DFT results

sinoite (Si2N2O), F–N complex (F_O–N_O), charge 0, Cs symmetry, atom: the defect's N, with 2 Si as neighbours / DFT (r2SCAN) / bond angle Si-N-Si 140 degrees
Si, C–N complex (C_Si–N_i), charge -1, Cs symmetry, atom: the defect's N, with 2 Si as neighbours / DFT (r2SCAN) / bond angle Si-N-Si 147 degrees